First-principles data

formula, system, functional, remark, "standard deviation across samples of the minimum formation energy plus long-range diffusion barrier, charge +1 [eV]"
interstitial H in amorphous In-Zn oxide (In:Zn = 1:2), "Fermi level at the conduction band minimum, against ½H2", DD-PBE0, "a learned potential made the glass; the activation energy is too high, to judge by measurements", 0.12